Calculated properties

## the gas-phase ion-pair formation e⁻ + AlCl(NMe2)2 → AlCl(NMe2)⁻ + NMe2⁺ (rearranged) + e⁻
CCSD(T)//ωB97X-D3(BJ) results
remark: not checked against measurements
thermodynamic threshold (T = 0 K): 7.92 eV

## Cl-Si(100)(2×1) with one Si-Cl bond on each dimer atom, recoil ejection of SiCl from the surface, kick 50° from the outward normal at a random open azimuth to the whole SiCl group, which has 3 Si-Si bonds to the surface and whose Si lies 1.94 Å below the highest atom, 1.18 nm² cell at 0 K
r2SCAN results
remark: Bader's method divides the host's own bonds unreliably
pre-recoil Bader charge Q_B of the Si that receives the kick: 0.67 e
average QTAIM charge of the Si atoms directly bonded to it before the impulse: 0.28 e

## Sn–O bond cleavage in Sn(OH)-OSnOH (a cluster model of SnO) by H2O2 in aqueous solution with the reagent's O–O bond left intact, 3 extra explicit H2O, [etchant] = 1 M, direct, adduct-free alternative to the lowest pathway found
ωB97M-V/C-PCM//B3LYP-D4 results
remark: this method missed its lab check; the metal has fewer neighbors than in many solids, so may react far more easily than its film; the metal may hold too few waters; ωB97M-V's barriers on metals are below measured ones; forms with a further bridge, which can be much lower, were left out
overall free-energy barrier ΔG‡ (25 °C, largest climb from the reactants or any earlier minimum): 35.5 kJ/mol

## Zr at the Rh(111)/TiN(111) coincidence interface with Ti-terminated TiN, solute coverage 1 atom per 1.00 nm², 16:13 coincidence cell, 13.9° rotation, TiN strained -0.4% and -0.4%
r2SCAN results
remark: not checked against measurements; an idealized interface, with no sites tried inside the TiN
energy change on moving the solute from a substitutional site in bulk Rh to the most stable segregation site: 0.04 eV

## N on O's site with added H near the interface of amorphous HfO2 on amorphous InGa3Zn2O8, 0.6 Å into the amorphous InGa3Zn2O8 from interface 1
HSE06 results
remark: one site in one model; includes a wider rearrangement of the stack; an unsure charge correction; the passivant doesn't stay bonded at the defect; not checked against measurements
passivation energy with respect to molecular H2 for E_F at midgap of amorphous InGa3Zn2O8 (exothermic < 0): -1.79 eV

## Al3GaP4 (No. 215), W interstitial, ordered alloy
r2SCAN results
d_NN(W–Ga) at q = +3: 2.60 Å
d_NN(W–Ga) at q = +2: 2.52 Å
d_NN(W–Ga) at q = +1: 2.51 Å
d_NN(W–Ga) at q = 0: 2.48 Å

## zirconium oxide (No. 137), La-on-Zr substitution
r2SCAN with HSE06 band edges results
remark: this method missed its lab check
highest stable charge state: 1 e
lower end of the stable charge-state range: -1 e

## zinc(II) oxide (No. 186), wurtzite, (0001)[1-100] shear at a fixed hydrostatic pressure of 8 GPa, other stress components relaxed, stress and strain relative to the hydrostatic state
r2SCAN results
shear stress (true) at 1.4% applied shear strain: 0.45 GPa
shear stress (true) at 3.5% applied shear strain: 1.12 GPa
shear stress (true) at 7% applied shear strain: 2.18 GPa
shear stress (true) at 10.5% applied shear strain: 3.17 GPa
shear stress (true) at 14% applied shear strain: 4.01 GPa
shear stress (true) at 17.5% applied shear strain: 4.72 GPa

## tantalum mononitride (No. 189), ε polymorph, pulled along [0001] with the five other stress components held at zero
r2SCAN results
remark: past the first instability in r2SCAN
transverse strain perpendicular to the loading direction and to [2-1-10] at 35% tensile strain: -4.5 %
transverse strain perpendicular to the loading direction and to [2-1-10] at 37.5% tensile strain: -4.8 %
transverse strain perpendicular to the loading direction and to [2-1-10] at 40% tensile strain: -5.1 %

## diffusion of subsurface C toward the Mo(100) surface, 1.3 × 10¹⁴ C atoms/cm², migration from the most favorable site 2.15–4.3 Å deep to the most favorable one no deeper than 2.15 Å
rev-vdW-DF2 results
remark: this method missed its lab check
effective barrier for the overall process, ZPE not included: 1.44 eV
ZPE-corrected barrier minus uncorrected barrier: -0.04 eV
pre-exponential factor at 300 °C: 8.8e+12 s⁻¹

## amorphous ternary oxide containing indium and gallium in a mole ratio of 3 to 1, In atom (bonded to 6 O at 2.14 to 2.29 Å), sample 7, generated by quenching, no defect introduced
LAK on r2SCAN geometries results
remark: such values missed their lab check, which had only other elements; a learned potential made the glass; the sign means little, as η is near 1
QCC C_Q for In-115: 147 MHz

## Si3H8 adsorbed on Si-terminated PtSi(011) (axes b < a < c) precovered with 4.4 PF3 per nm², 1.58 nm² cell
RPBE//rev-vdW-DF2 results
remark: the same calculation in rev-vdW-DF2 missed its lab check on clean surfaces; the layer has a lower arrangement that the search missed; the search may have missed a lower arrangement of the layer
adsorption energy ΔE_ads (exothermic negative): 0.52 eV
change in adsorption energy relative to the clean surface (positive = weaker binding): 0.23 eV

## a-InGaZnO (In:Ga:Zn = 2:3:1), O atom (bonded to 1 In and 2 Ga; 3.40 Å from the defect) at an O vacancy (charge 0; the missing O was bonded to 1 In and 2 Ga; nearest metals Ga at 1.6 Å, In at 1.7 Å, Ga at 2.8 Å, Ga at 3.2 Å and Ga at 3.6 Å)
LAK on r2SCAN geometries results
remark: such values missed their lab check; a learned potential made the glass; includes a lasting rearrangement of the glass
oxygen-17 quadrupolar coupling C_Q: 3.97 MHz

## second transition state in the aqueous cleavage of the Sn-O bond of Sn(CH3)(OH)2-OSn(OH)2CH3 (a cluster model of a tin-oxo resist) by oxalic acid, 3 further explicit waters, etchant at 1 mol/L, a path on which the metal first binds the new group; at this point: Sn-O forms
ωB97M-V/SMD//B3LYP-D4 results
remark: the vibrations don't confirm a saddle
WBI of the Sn–O bond to the leaving group: 0.48
IAO-derived partial atomic charge on the O being displaced: -0.83 e

## InGaZnO4 (amorphous, surface OH: 6.9 nm⁻²), band of the antisymmetric Si-Cl stretch of Cl bonded to Si (2 modes per cell) at the reacting site after the step O-H* + O-Si(SiCl3)Cl2* → (O)2Si(SiCl3)Cl* + HCl (earlier: Si2Cl6 binds at O-H and loses Cl as HCl; SiCl3 = trichlorosilyl), cell covering 1.2 square nanometres
PBEsol results
remark: one small patch, and a learned potential made the glass; another conformer than in r2SCAN+rVV10; the product may have lower forms
mean bond distance of the stretching bonds: 2.054 Å

## polar orthorhombic HfO2 (Pca2₁) with C on 1.56% of anion sites, charge-compensated by vacancies on 1.56% of O sites, variable-cell relaxation to zero stress, Hf32CO62 supercell
PBEsol results
remark: not checked against measurements
average high-frequency dielectric constant ε_∞: 5.28